According to HSE06 hybrid DFT, Ni2PtMn (space group P4/mmm) has a K_0 of 149 GPa.
At the PET-OMAD-S (machine-learned potential) level, TiV4C4 (space group I4/m) shows a K_0 of 241 GPa.
At the DFT (PBEsol) level, CdCsSb (space group P4/nmm) shows a K_0 of 19 GPa.
At the MACE-MPA-0 (machine-learned potential) level, MgSr4O5 (space group I4/mmm) shows a K_0 of 85 GPa.
According to DFT (PBEsol), ScIn4N5 (space group I-4m2) has a K_0 of 138 GPa.
At the DFT (PBEsol) level, BaReN3 (space group Cmcm) shows a K_0 of 93 GPa.
At the DFT (PBEsol) level, AuNiPd4 (space group P4/mmm) shows a K_0 of 200 GPa.
According to SevenNet-0 (machine-learned potential), Co2FeLa (space group R-3m) has a K_0 of 73 GPa.
According to DFT (PBEsol), TlPS2Se2 (space group P1) has a K_0 of 19 GPa.
At the optPBE-vdW level, Mg2Sr2SiGe (space group Pmc21) shows a K_0 of 42 GPa.
According to MACE-MPA-0 (machine-learned potential), Y4ZnMgO8 (space group F-43m) has a K_0 of 127 GPa.
At the DFT (PBEsol) level, SnPd5 (space group R32) shows a K_0 of 188 GPa.
At the DFT (PBEsol) level, AuSr2Sb (space group Amm2) shows a K_0 of 42 GPa.
At the DFT (PBEsol) level, TaRuRhAl (space group I-4m2) shows a K_0 of 247 GPa.
According to DFT (PBEsol), ZnRuTiHf (space group I4/mmm) has a K_0 of 162 GPa.
According to PET-MAD-S 1.6 (machine-learned potential), Li4NBr (space group R-3m) has a K_0 of 38 GPa.